Computed values

We ran r2SCAN on a Ca atom occupying an Y lattice site (Ca_Y) in delafossite CuYO2 in R-3m (1 in 7) and found that its total magnetic moment per cell is 1 μ_B and its maximum local spin moment is 0.131 μ_B.